Computed values

Within PBEsol, alpha-PbO2-type GeO₂ (remark: doubtful) is found to have a hole effective mass m_h* harmonically averaged over directions of 0.828 m0. Within vdW-DF-C09, LaYScAlO₆ (space group R3, #146) is found to have a hole effective mass m_h* harmonically averaged over directions of 0.996 m0. Within LDA, an isolated sheet of ordered GeS₀.₅Se₀.₅ (space group P2₁/m, #11) (3 layers) is found to have a hole effective mass m_h* harmonically averaged over directions of 0.294 m0. An isolated sheet of ordered In₀.₇₅Ga₀.₂₅Te (space group Pm, #6) (1 layer) was studied in LDA, where its hole effective mass m_h* harmonically averaged over directions equals 3.023 m0. Within PBEsol, Sn₂GeSiO₈ (space group P1̄, #2) is found to have a hole effective mass m_h* harmonically averaged over directions of 1.419 m0, a Hill shear modulus of 117.8 GPa, a Young's modulus E in the Hill approximation of 298.4 GPa, a highest phonon frequency at q = 0 for the cell used in the calculation of 793.8 cm^-1 and a ΔE_mix vs. C2/m Ge₃SiO₈ and C2/m Sn₃SiO₈ of 12.12 meV/atom. HgMg₃Zn₂S₄Se₂ (space group Cm, #8) was studied in PBE, where its hole effective mass m_h* harmonically averaged over directions equals 0.485 m0 and its ΔE_mix vs. Cm HgZn₅S₄Se₂ and Cm HgMg₅S₄Se₂ equals 10.50 meV/atom. Within PBE+D3(BJ), ordered Al₀.₇₅Ga₀.₂₅F₃ (space group Im3̄m, #229) (remark: doubtful) is found to have a hole effective mass m_h* harmonically averaged over directions of 2.990 m0. Within LDA, ScAl3N4 (space group P-43m) is found to have a hole effective mass m_h* harmonically averaged over directions of 1.873 m0. Cd3ZnTe3Se (space group R3m) was studied in PBE, where its hole effective mass m_h* harmonically averaged over directions equals 0.178 m0, its Hill shear modulus equals 15.38 GPa, its Young's modulus E in the Hill approximation equals 40.82 GPa, its highest phonon frequency at q = 0 for the cell used in the calculation equals 165.1 cm^-1, its ΔE_mix vs. P4̄3m Cd₃ZnSe₄ and P4̄3m Cd₃ZnTe₄ equals 10.74 meV/atom and its ν_VRH equals 0.327. ordered AlP₀.₄As₀.₆ (space group Imm2, #44) was studied in PBEsol, where its hole effective mass m_h* harmonically averaged over directions equals 0.281 m0. An isolated sheet of Ge₂CO₂ (space group I4̄m2, #119) (2 layers) was studied in LAK (remark: doubtful), where its hole effective mass m_h* harmonically averaged over directions equals 0.612 m0. Sn₂SiGeS₄Se₄ (space group C2, #5) was studied in PBEsol+D3(BJ), where its hole effective mass m_h* harmonically averaged over directions equals 0.665 m0. An isolated sheet of BiSbSe₃ (space group C2/m, #12) (2 layers) was studied in PBE+D3(BJ) (remark: doubtful), where its hole effective mass m_h* harmonically averaged over directions equals 2.455 m0. A sheet of Sn3S2Se4 (space group Cm) (2 layers) was studied in LDA, where its hole effective mass m_h* harmonically averaged over directions equals 0.333 m0. Sr₆AlGaN₆ (space group P6̄, #174) was studied in PW91, where its hole effective mass m_h* harmonically averaged over directions equals 1.465 m0. InAlO3 (space group R3c) was studied in PBEsol, where its hole effective mass m_h* harmonically averaged over directions equals 2.686 m0. Within PBE+D3(BJ), MoSeTe (space group P6₃mc, #186) is found to have a hole effective mass m_h* harmonically averaged over directions of 1.092 m0, a Hill shear modulus of 41.35 GPa, a Young's modulus E in the Hill approximation of 98.63 GPa, an elastic stiffness coefficient c11 of 159.2 GPa and an elastic stiffness coefficient c12 of 34.48 GPa. Within PBE, Mg₂In₃GaO₈ (space group R3̄m, #166) is found to have a hole effective mass m_h* harmonically averaged over directions of 1.414 m0 and a ΔE_mix vs. Fd3̄m MgGa₂O₄ and Fd3̄m MgIn₂O₄ of 22.56 meV/atom. MgZnCd₄O₆ (space group Cm, #8) was studied in PBEsol (remark: doubtful: the gap is so narrow that the bands may be inverted), where its hole effective mass m_h* harmonically averaged over directions equals 0.242 m0. Within revPBE, BaPb₂Ti₃O₉ (space group P3m1, #156) is found to have a hole effective mass m_h* harmonically averaged over directions of 1.586 m0. Within PBEsol, zinc-blende BeTe is found to have a hole effective mass m_h* harmonically averaged over directions of 0.273 m0. Within PBE+D3, ordered GeAs₀.₅P₀.₅ (space group Cm, #8) is found to have a hole effective mass m_h* harmonically averaged over directions of 0.308 m0. An isolated sheet of ordered PbSe₀.₆₂₅S₀.₃₇₅ was studied in PBEsol, where its hole effective mass m_h* harmonically averaged over directions equals 0.128 m0. Within RPBE, Al₃PAs₂ (space group I4̄m2, #119) is found to have a hole effective mass m_h* harmonically averaged over directions of 0.280 m0.